Simulation summary

## Fe2Co2PtNi(110) slab [P4/mmm], 8.2 Å thick
PBEsol results
remark: doubtful
density of electronic states g(E) within roughly 0.2 eV on either side of the Fermi level: 0.902 states/eV per atom
spin polarization around the Fermi energy: -71.50 %

## L10 PdNi
r2SCAN results
density of electronic states g(E) within roughly 0.2 eV on either side of the Fermi level: 1.241 states/eV per atom
⟨v_F⟩: 3.246 10⁵ m/s
spin polarization around the Fermi energy: -78.45 %
largest on-site spin moment: 0.951 μ_B

## CoNiSi4, (11-20) film, about 9 Å thick ({110} on the underlying cubic axes)
r2SCAN results
density of electronic states g(E) within roughly 0.2 eV on either side of the Fermi level: 0.358 states/eV per atom

## Fe5Co(010) slab [Cmmm], 12.0 Å thick
PBEsol results
density of electronic states g(E) within roughly 0.2 eV on either side of the Fermi level: 0.819 states/eV per atom
spin polarization around the Fermi energy: -2.56 %
largest on-site spin moment: 2.594 μ_B

## L10 AuCu [P4/mmm], (110) surface, 16.0 Å film
PBE results
density of electronic states g(E) within roughly 0.2 eV on either side of the Fermi level: 0.325 states/eV per atom

## PtNiAl3(11-20) slab [P3m1], 8.2 Å thick
PBEsol results
density of electronic states g(E) within roughly 0.2 eV on either side of the Fermi level: 0.342 states/eV per atom

## PtNiSi2(010) slab [Pmn21], 10.8 Å thick
WC results
density of electronic states g(E) within roughly 0.2 eV on either side of the Fermi level: 0.345 states/eV per atom

## TiPdGe [P-62m], (10-10) surface, 13.2 Å film
r2SCAN results
remark: doubtful
density of electronic states g(E) within roughly 0.2 eV on either side of the Fermi level: 0.427 states/eV per atom

## ThPt2Si2 [P4/nmm]
r2SCAN results
density of electronic states g(E) within roughly 0.2 eV on either side of the Fermi level: 0.302 states/eV per atom

## CeRh2P2 [P4/nmm], (100) surface, 4.1 Å film
PBEsol results
density of electronic states g(E) within roughly 0.2 eV on either side of the Fermi level: 1.236 states/eV per atom

## MgMnN2 [I-42d], (110) surface, 8.0 Å film
PBEsol results
remark: doubtful
density of electronic states g(E) within roughly 0.2 eV on either side of the Fermi level: 0.694 states/eV per atom

## LaRhGe3(100) slab [I4mm], 4.5 Å thick
r2SCAN results
density of electronic states g(E) within roughly 0.2 eV on either side of the Fermi level: 0.715 states/eV per atom

## Ga3N2As [I-4m2], (100) surface, 3.5 Å film
PBE+D3(BJ) results
density of electronic states g(E) within roughly 0.2 eV on either side of the Fermi level: 0.104 states/eV per atom

## TiVO4(100) slab [P-421m], 4.6 Å thick
PBEsol results
density of electronic states g(E) within roughly 0.2 eV on either side of the Fermi level: 0.377 states/eV per atom
spin polarization around the Fermi energy: 92.97 %
largest on-site spin moment: 0.636 μ_B

## calcium monosilicide, (001) slab, slab thickness of about 8 Å
PBEsol results
density of electronic states g(E) within roughly 0.2 eV on either side of the Fermi level: 0.488 states/eV per atom

## palladium, (001) slab, slab thickness of about 10 Å
LDA results
density of electronic states g(E) within roughly 0.2 eV on either side of the Fermi level: 2.212 states/eV per atom

## tetragonal tungsten silicide(001) slab, 3.9 Å thick
revPBE results
density of electronic states g(E) within roughly 0.2 eV on either side of the Fermi level: 1.088 states/eV per atom

## rock-salt ZrN [Fm-3m], (001) surface, 13.7 Å film
r2SCAN results
density of electronic states g(E) within roughly 0.2 eV on either side of the Fermi level: 0.297 states/eV per atom

## TaNb2 [Fmmm], (001) surface, 21.1 Å film
LDA (VWN) results
density of electronic states g(E) within roughly 0.2 eV on either side of the Fermi level: 1.408 states/eV per atom

## Hf3TiN2 [Amm2]
revPBE results
density of electronic states g(E) within roughly 0.2 eV on either side of the Fermi level: 0.436 states/eV per atom

## Ti [Fm-3m], (111) surface, 4.7 Å film
PBE results
density of electronic states g(E) within roughly 0.2 eV on either side of the Fermi level: 2.149 states/eV per atom

## AgCu2Sn [P21/m]
WC results
density of electronic states g(E) within roughly 0.2 eV on either side of the Fermi level: 0.284 states/eV per atom

## NbMo2 [Fmmm]
PBEsol results
density of electronic states g(E) within roughly 0.2 eV on either side of the Fermi level: 0.538 states/eV per atom
⟨v_F⟩: 7.961 10⁵ m/s

## TiTaAl2(110) slab [Pmmm], 4.6 Å thick
r2SCAN results
density of electronic states g(E) within roughly 0.2 eV on either side of the Fermi level: 1.145 states/eV per atom